Formula	Space group	Case	Functional	Remark	Result	lab value
body-centered cubic elemental tantalum	-	-	PBE	-	bulk modulus 197 GPa	bulk modulus = 196.3 GPa
tetragonal Cd1 Li2 S4 Si1	I4̄, No. 82	-3% uniaxial strain along [001], other dimensions held	PBE	-	calculated band-gap energy 3.2 eV	unstrained Cd1 Li2 S4 Si1 (orthorhombic, Pmn21): band gap = 3.76 eV
cubic double perovskite Ba₂BiTaO₆	-	-	LDA	doubtful: it includes the strain energy of another functional's geometry	heat of formation -2.9 eV/atom	-
trigonal Br1 Cl3 Mg2	P3m1, No. 156	-	PBE+D3(BJ)	-	bulk modulus 22 GPa	-
trigonal C1 Cr1 Fe1 N1	P3m1, No. 156	-2.4% biaxial strain in the (0001) plane, other dimensions held	PBE	-	average nearest-neighbor distance 1.871 Å; d_min(N–first shell) 1.869 Å	-
orthorhombic Ge1 Si1	Pmm2, No. 25	+1.6% biaxial strain in the (001) plane	PBE	-	strain energy per atom 4.685 meV per atom; average of the two in-plane principal stresses (tension taken as positive) 2.155 GPa	-
trigonal Au1 Bi1 S2	P3m1, No. 156	on the lattice of AuInS2	PBE+D3(BJ)	-	average nearest-neighbor distance 2.567 Å; average of the 4 shortest interatomic distances from the Bi site 2.739 Å	-
tetragonal Hf3 Nb1 O8	P4̄m2, No. 115	-	r2SCAN+rVV10	doubtful	DOS near EF (about ±0.4 eV) 0.268 states/eV per atom	-
rhombohedral Co1 O1 Pt1 Se1	R3m, No. 160	+2.25% uniaxial strain along [1-100]	optB88-vdW	doubtful	DOS near EF (about ±0.2 eV) 0.439 states/eV per atom	-
rhombohedral Bi1 Ga1 O3	R3c, No. 161	-2.25% biaxial strain in the (0001) plane	HSE06@PBE	-	calculated lowest direct band-gap energy E_dir 4.604 eV	-
NiCu2Zn	P4/mmm	-	PET-OMat-S (machine-learned potential)	without LO-TO splitting	highest Γ-point phonon frequency 250 cm⁻¹	-
orthorhombic O9 Te2 V2	Fdd2, No. 43	+2% biaxial strain in the (001) plane, other dimensions held	PBE	-	average nearest-neighbor distance 1.790 Å; d_min(V–first shell) 1.620 Å; longest V–neighbour distance in the first coordination sphere 2.108 Å	-
hexagonal H2 Pd2 Th1	P6/mmm, No. 191	on the lattice of ThNi2H2	MS2	-	DOS near EF (about ±0.2 eV) 0.354 states/eV per atom	-
PbHgSe2	P3m1	-	r2SCAN+D3(BJ)	-	ρ 7.279 g/cc; average nearest-neighbor distance 2.706 Å; lattice constant a 4.331 Å; unit-cell edge length c 15.89 Å; average of the 3 shortest interatomic distances from the Se site 2.706 Å	-
La2IrSn4	Amm2	+1% biaxial strain in the (010) plane	SevenNet-0 (machine-learned potential)	-	volume 27 A^3/atom	-
wurtzite AlN	P63mc	-	LDA	-	ρ 3.318 g/cc; average nearest-neighbor distance 1.879 Å; lattice constant a 3.093 Å; unit-cell edge length c 4.954 Å; average of the 4 shortest interatomic distances from the N site 1.882 Å	density = 3.3 g/cm³ (wurtzite, 298 K), a = 3.11, c = 4.965 Å (cph)
orthorhombic Ba3 O9 Ti2 Zr1	Pmm2, No. 25	-0.8% uniaxial strain along [010]	PBEsol	-	longest Ti–neighbour distance in the first coordination sphere 2.036 Å; average Poisson strain 0.249 %	-
orthorhombic K1 O6 Sc1 Zr2	Amm2, No. 38	at 16 GPa	LDA	-	calculated band-gap energy 3.5 eV	-
cubic Cl8 Li6 Mg1	Fm3̄m, No. 225	-	rSCAN	doubtful: it includes the strain energy of another functional's geometry	heat of formation -2.1 eV/atom	-
cubic Al3 N4 Y1	Pm3̄m, No. 221	-	GW (G0W0@PBE)	-	calculated band-gap energy 2.6 eV	-
PtInTl	F-43m	-	PET-OMAD-S (machine-learned potential)	-	heat of formation -0.2 eV/atom	-
monoclinic O8 Si1 Sn3	P2, No. 3	-	PBE	doubtful: it includes the strain energy of another functional's geometry	heat of formation -1.8 eV/atom	-
trigonal As1 B1 In1 N1	P3m1, No. 156	at 1 GPa	LDA	-	DOS near EF (about ±0.2 eV) 0.386 states/eV per atom	-
rock-salt scandium monosulphide	-	-	r2SCAN+SOC	without LO-TO splitting	highest Γ-point phonon frequency 316 cm⁻¹	-